First-principles data

interstitial H atom close to the interface of amorphous SiO<sub>2</sub> with single-layer MoS<sub>2</sub>, 0.4 Å into the monolayer MoS2 from interface 2, bonded to 1 O at charge +1, bonded to 1 S at charge -1 by HSE06+D3(BJ) (remark: one site in one model; includes a wider rearrangement of the stack; this method missed its lab check) → trap level E<sub>t</sub>(+1/-1) measured from E<sub>V</sub> of the MoS<sub>2</sub> monolayer 1.90 eV, (+1/-1) transition level below the conduction band minimum of monolayer MoS<sub>2</sub> 0.22 eV, thermodynamic charge-state transition energy (+1/-1) measured from the valence band top of amorphous SiO<sub>2</sub> 4.67 eV, trap depth below the conduction band of amorphous SiO<sub>2</sub>, +1/-1 transition 2.80 eV